We ran r2SCAN+rVV10 on an isolated Mo adatom on Mo(110) with in-surface W at a concentration of 1/4 ML (remark: the added element's arrangement is assumed) and found that its closest Mo separation at the energetically most favourable adsorption site is 2.39 Å, its perpendicular height over the clean surface's highest atom, in the most favorable site is 1.81 Å, its Bader partial charge at the energetically preferred site is -0.11 e and its abs(m_s) of the adatom from Hirshfeld partitioning, lowest-energy adsorption site is 0.00 μB.